Calculations on a C atom (in C6H18N3Sn; bonded to 3 H and N; C-N 1.45 Å; one of 4 alike) of reacted Sn(NMe2)4 (split into C6H18N3Sn (on In) and C2H6N (on P)) on pristine InP(110) (areal coverage of 0.68 per square nanometer) with PBEsol ΔSCF on r2SCAN+rVV10 geometries (remark: not checked against measurements; other products may be lower) yield a C 1s CLS w.r.t. C coordinated to 3 H and 1 N in a free Sn(NMe2)4 molecule of -0.67 eV. With rev-vdW-DF2, we obtain for the 2D heterojunction of monolayer SnS₂ and polar α-In₂Se₃-structured monolayer Ga₂Se₃ (1×1-on-1×1 heterostructure, misfit strain in the polar layer, its tetrahedral side in contact, its dipole directed toward SnS₂) (remark: not checked against measurements; rough, as the gap is nearly or fully closed; a negative gap means that bands overlap) a calculated band gap of 0.0 eV. Calculations on a polar o-phase (Pca21) Hf₀.₅Zr₀.₅O₂ (111) layer between two grounded Rh (111) contacts (6 cation planes thick, ordered alloy, fcc Rh strained to fit the film, abrupt single-domain model, polarization counted from cubic fluorite, with 1/2 O added for each outermost cation at its top interface, polarized toward the top interface, at the interface that the polarization points away from) with r2SCAN+rVV10 (remark: not checked against measurements) yield an areal number density of film O to electrode Rh contacts of 11.0 per nm², a shortest O(film)–Rh(electrode) distance of 1.97 angstrom, an average O(film)–Rh(electrode) bond length of 2.16 angstrom, an areal number density of film Zr to electrode Rh contacts of 17.7 per nm², a shortest Zr(film)–Rh(electrode) distance of 2.96 angstrom and an average Zr(film)–Rh(electrode) bond length of 3.47 angstrom. Calculations on an O atom (of a hydroxyl; neighbours Zn at 1.96 Å (which has 3 O), In at 2.12 Å (6 O); H at 0.984 Å; 0.98 Å from the defect) at interstitial H (charge -1; as a hydroxyl; nearest metals Zn at 2.3 Å, Zn at 2.3 Å, Zn at 2.6 Å, Zn at 2.7 Å and In at 2.8 Å) in In-Ga-Zn oxide (amorphous, 1:3:6 metal atomic ratio) with LAK on r2SCAN geometries (remark: such values missed their lab check; a learned potential made the glass; metals trap two of the electrons, and in HSE06 such forms are almost never as stable as charge +1; the sign means little, as η is near 1) yield a C_Q (e²qQ/h) of ¹⁷O of 5.29 MHz and an electric field gradient asymmetry parameter of 0.99. Calculations on a near-interface Ge dangling bond backed by three Ge, Al₂O₃ on Ge(001) (0.7 Å into the Ge from interface 1, the upper (001) face of Ge against Al2O3, total charge 0, reaction: Ge-H + H′2 → Ge-H′ + HH′) with r2SCAN+rVV10 + transition-state theory with a kT/h prefactor (remark: one path at one site in one model; an end point may not be fully relaxed; more than one step, with one saddle converged; HSE06 and r2SCAN have different tops; not checked against measurements) yield a log10(k_reverse [s⁻¹]) at 125 °C, incl. ZPE of 2.6 and a log10(k_reverse [s⁻¹]) at 400 °C, incl. ZPE of 7.0. Calculations on the reaction Ta(CH3)3(NH)Cl2* + H* → Ta(CH3)2(NH)Cl2* + CH4* on N-terminated ε-TaN(10-11) with r2SCAN+rVV10//rev-vdW-DF2 (remark: this method puts whole depositions too far uphill) yield a reaction energy relative to isolated adsorbed species, without coadsorbate interactions of -0.94 eV. With RPBE ΔSCF on r2SCAN+rVV10 geometries, we obtain for a surface Ta atom (bonded to H and 10 Ta, and to C of the adsorbate; 0.1 Å above the adsorbate-free surface's top heavy atom; one of 2 alike) beside the adsorbed product of the step OMe* → H2C=O* + H* (earlier: OMe is adsorbed alone) on bare Ta(110) (coverage 0.81 per nm²) (remark: the product may have lower forms) an EB(Ta 4f7/2) (EF = 0, calibrated to one experimental line) of 22.03 eV and a Ta 4f7/2 relative binding energy (substrate line set to zero) of 0.47 eV. Calculations on Hf on Y's site next to Zr on Y's site in cubic Y2O3 in Ia-3 (charge +1, spin 1/2, on the Y site with 6 O at a mean 2.28 Å and the Y site with 6 O at a mean 2.28 Å, about C1 symmetry, nucleus: Hf with 6 O at 2.09 to 2.13 Å, part of the defect, 4.04 Å from the atom with the most spin) with HSE06 yield an atomic spin population (Voronoi partitioning) of 0.008 electrons and a d-orbital spin population in the atom's PAW sphere of 0.006 electrons. Calculations on the Ta_Hf-Lu_Hf associate in monoclinic HfO₂ in P2₁/c, no. 14 (charge +1, spin 1/2, about C1 symmetry, nucleus: Hf with 7 O at 2.03 to 2.29 Å, 2.14 Å from the atom with the most spin) with PBEsol on HSE06 geometries yield an atomic spin population (Voronoi partitioning) of -0.010 electrons. With r2SCAN+rVV10, we obtain for a single Al adatom on bare rutile TiO2(110) (remark: may depend on the cell and k-mesh; depends on the slab's thickness) a minimum adatom–O distance at the TS of the lowest-barrier hop of 1.74 angstrom, a saddle-point height over the outermost atom of the clean surface, lowest-energy hopping path of 1.80 angstrom, a QTAIM (Bader) charge at the saddle point of the lowest-barrier hop of 0.93 e and a magnitude of the adatom's Hirshfeld spin moment at the transition state of the lowest-barrier hop of 0.00 μ_B. Calculations on an O atom (bonded to 2 Si at 1.62 to 1.64 Å with an angle of 149°; 2.0 Å from the defect's centre; at the Si/SiO2 interface at the channel's lower face) at a Si dangling bond (backed by two Si and one O) with added F (charge 0; 0.1 Å into the amorphous SiO2 from the Si/SiO2 interface at the channel's lower face) in a stack of HfO₂/SiO₂ (IL)/Si(001) with PBEsol ΔSCF on HSE06 geometries (remark: atoms' shifts narrowly missed their lab check; one small model of the interface) yield an O 1s BE shift vs. the same atom without the defect of 0.14 eV, an initial-state O 1s binding energy shift relative to the same atom in the defect-free structure of 0.11 eV and a contribution of final-state screening to the oxygen 1s XPS shift compared with the same atom without the defect of 0.03 eV. Calculations on H trapped at a vacancy of Ta in TaTiN₂ in I4₁/amd, no. 141 with r2SCAN+rVV10 on rescaled r2SCAN geometries (remark: not checked against measurements; the real crystal is probably full of vacancies, unlike this ideal one; the lone vacancy reconstructs, with one Ti atom moved from its own site to a site of Ta) yield a log₁₀(N_vac/N_host) for a trapped H fraction of 0.5 at T = 100 °C of -13.5, a log₁₀(N_vac/N_host) for a trapped H fraction of 0.5 at T = 400 °C of -7.7 and a log₁₀(N_vac/N_host) for a trapped H fraction of 0.5 at T = 800 °C of -5.0. Calculations on a loss peak (mostly the bend of NH bonded to two Si) in the infrared difference spectrum (after less before, reacting groups only, field normal to the surface, 20 cm-1 line width) of the step Ru(dmbd)(CO)3 → Ru(dmbd)(CO)2* + CO (dmbd = 2,3-dimethylbutadiene) on β-Si₃N₄(0001) with 6.0 NH₂/nm² and 6.0 NH/nm² (simulation cell of 1.5 nm²) with r2SCAN+rVV10 (remark: such values missed their lab check in r2SCAN+rVV10; the product may have lower forms) yield a ν̃_harm of 1226 cm-1. Calculations on the V_O-S_O associate in beta-Ga₂O₃ (at O sites with 3 Ga neighbors (average 1.91 Å) and 4 Ga neighbors (average 2.01 Å), spin moment 0 μB in the +2 charge state and 1 μB in the +1 charge state, with the +1 charge state in a metastable structure) with HSE06 (remark: one charge is never the lowest (negative U); from an extrapolated curve; such values missed their lab check) yield an E_rel (q = +1, from the q = +2 geometry) of 0.82 eV and a S (q = +1, from the q = +2 geometry) of 29. Calculations on an O atom (bonded to 3 In and 1 Zn at 2.04 to 2.26 Å) in In-Ga-Zn oxide (amorphous, 2:1:3 metal atomic ratio) (pristine structure from quench run 7) with HSE06 on r2SCAN geometries (remark: such values missed their lab check; a learned potential made the glass) yield a C_Q (e²qQ/h) of ¹⁷O of 3.75 MHz. Calculations on the reaction CoCp(CO)2* → Co(CO)2* + (Cp)* on Si-terminated CoSi2(111) precovered with 6.1 Co per nm² (1.49 nm² cell) with RPBE//rev-vdW-DF2 (remark: DFT didn't follow the whole path; the clean surface's value is doubtful) yield a transition-state destabilisation relative to the clean surface, both energies referenced to the gas (positive = less stable) of -1.44 eV. With ωB97M-V/SMD//B3LYP-D4, we obtain for the scission by aqueous OH⁻ of the Ti–N bond in a TiF₃-NHTi(OH)₃ cluster modeling the oxidized surface of titanium nitride (hydrolysis reaction, 3 additional explicit waters, etchant concentration 1 mol/L) (remark: this method missed its lab check; includes the metal's uptake of water; the metal may hold too few waters; forms with a further bridge, which can be much lower, were left out) an electronic energy of the pre-reaction complex with respect to the separated reactants of -246.8 kJ mol⁻¹ and an electronic energy of the product complex relative to the isolated reactants of -288.8 kJ mol⁻¹. With r2SCAN ΔSCF, we obtain for the metal atom (of those within 4 Å) whose 1s level changes most at an O vacancy (charge +2) in In-Ga-Zn oxide (amorphous, 2:3:1 metal atomic ratio) (remark: not checked against measurements; a learned potential made the glass; without the cell's charged background, about 0.2 eV higher per unit of positive charge; some sites include a lasting rearrangement of the glass) a Ga 2p BE shift vs. the defect-free film's Ga mean (average of 18 Ga sites) of 0.37 eV, a lower end of the range of Ga 2p binding-energy shifts ΔEb at 18 Ga sites (zero at the Ga mean of the film without defects) of -0.41 eV, a XPS binding-energy shift of Ga 2p from the gallium average in the defect-free film (highest value among 18 sites where the probed atom is Ga) of 1.05 eV, an In 3d BE shift vs. the defect-free film's In mean (average of 14 In sites) of 0.50 eV, a lower end of the range of In 3d binding-energy shifts ΔEb at 14 In sites (zero at the In mean of the film without defects) of -0.25 eV and a XPS binding-energy shift of In 3d from the indium average in the defect-free film (highest value among 14 sites where the probed atom is In) of 1.05 eV. With r2SCAN+rVV10, we obtain for Ge on Mo's site in 2H-MoTe2 in P63/mmc a dNN(Ge–Te) at q = -2 of 2.69 angstrom and a displacement of Ge from the lattice site in charge state -2 of 0.87 angstrom. With r2SCAN + T-matrix, we obtain for the point defect Mgᵢ in zincblende AlSb (charge state +2) (remark: not checked against measurements; the defect's scattering is probably a little low; a charged defect's resonance can depend on the cell's size) a lowest resonant phonon-scattering frequency, sharp or broad, from the scattering phase shifts of 3.1 THz. With optB88-vdW//rev-vdW-DF2, we obtain for SiH₃I* → SiH₃* + I* on the Si/Ti-terminated C54-TiSi₂(131) surface (lattice parameters a < b < c) (remark: the same calculation in rev-vdW-DF2 missed its lab check; it probably has a faster way to split; no saddle, as the path falls straight to the products; the top lies below the separated reactants or products) a barrier along the proposed path, relative to the adsorbed reactant of -0.03 eV and a maximum energy along the proposed reaction path, relative to the gas-phase reactant of -1.73 eV. Calculations on ZrO₂:(Ba,Mo) in the polar Pca2₁ phase, on 3.12% and 3.12% of cation sites respectively (fully relaxed Zr₃₀BaMoO₆₄ supercell, one special quasi-random structure) with r2SCAN (remark: not checked against measurements) yield an orientationally averaged ε∞ of 5.07. With r2SCAN, we obtain for a Ga atom (bonded to 5 O; 2.52 Å from the defect) at an O vacancy (charge +2; the missing O was bonded to 3 In and 1 Ga; nearest metals In at 2.3 Å, In at 2.3 Å, Ga at 2.5 Å, In at 2.9 Å and Ga at 3.6 Å) in amorphous In-Ga oxide (In:Ga = 1:2) (remark: such values missed their lab check; a learned potential made the glass; includes a lasting rearrangement of the glass; the sign means little, as η is near 1) a ⁷¹Ga quadrupole coupling constant (C_Q) of -11.1 MHz and an electric field gradient asymmetry parameter of 1. Calculations on the C_S defect in freestanding single-layer 2H-MoS₂ at +4% biaxial strain with r2SCAN+rVV10 (remark: not checked against measurements) yield a formation energy when neutral (from graphite and α-S) of 3.82 eV.